When beta-ThCl4 is calculated with r2SCAN, the lattice constant a is 8.540 Å and the lattice constant c is 7.602 Å. Experiment gives it a = 8.49 Å (β).